DFT results

When a Mo3NiGe4(01-12) slab (R3, rhombohedral) (nonmagnetic calculation) is calculated with DFT-PBEsol, the surface energy σ is 1.82 J m⁻².
When an Ac2NiN(1 1 1) slab (Cmcm, orthorhombic) (nonmagnetic calculation) is calculated with DFT-r2SCAN, the surface energy σ is 0.66 J m⁻².
When an AlSi2C2N(1 0 0) slab (Pmn21, orthorhombic) is calculated with DFT-r2SCAN, the surface energy σ is 2.94 J m⁻².
When the (10-14) surface of RbLaO2 (R-3m) is calculated with DFT-r2SCAN, the surface energy σ is 0.47 J m⁻².
We ran DFT-r2SCAN on the (120) surface of CdSnN2 (Pna21) (remark: may be polar) and found that its surface energy σ is 1.31 J m⁻².
We ran r²SCAN+rVV10 on the (0001) surface of K7Sc15S18 (P31m) and found that its surface energy σ is 0.15 J m⁻².
When the (100) surface of CuAu-ordered GaAlAs2 (P-4m2) is calculated with DFT-r2SCAN, the surface energy σ is 0.79 J m⁻².
We ran DFT-r2SCAN on a CoCu4Ge(0 1 0) slab (P21/m, monoclinic) and found that its surface energy σ is 1.35 J m⁻².
When an Er2Pt2O7(2 1 1) slab (Fd-3m, cubic) is calculated with DFT-r2SCAN (remark: may be polar), the surface energy σ is 2.24 J m⁻².
When a Nb6O(0 1 2) slab (Fddd, orthorhombic) is calculated with DFT-PBEsol, the surface energy σ is 2.46 J m⁻².
When a Pt2B(11-22) slab (P-3m1, trigonal) is calculated with vdW-DF-cx, the surface energy σ is 1.66 J m⁻².
We ran DFT-r2SCAN on a NiTa3S6(0001) slab (P6322, hexagonal) and found that its surface energy σ is 0.52 J m⁻².